First-principles data

Q: What does HSE06 give for Sr at the Al position (Sr_Al) in ordered In0.25Al0.75P (P-43m) (ordered phase of the alloy)?
A: The distance from the Sr atom to its nearest neighbour, P (charge +1) is 2.84 Å, the displacement of the Sr atom from the lattice site (charge +1) is 0.47 Å, the distance from the Sr atom to its nearest neighbour, P (charge 0) is 2.80 Å, the displacement of the Sr atom from the lattice site (charge 0) is 0.38 Å, the distance from the Sr atom to its nearest neighbour, P (charge -1) is 2.79 Å and the displacement of the Sr atom from the lattice site (charge -1) is 0.08 Å.